When monoclinic TiAu<sub>4</sub> (C2/m) is calculated with DFT-LDA (remark: doubtful: it includes the strain energy of another functional's geometry), the enthalpy of formation is -0.26 eV/atom.